DFT results

rhombohedral Cr$_{2}$FeCoO$_{6}$ (#146) / PBE0 / maximum local spin moment 4.023 μ_B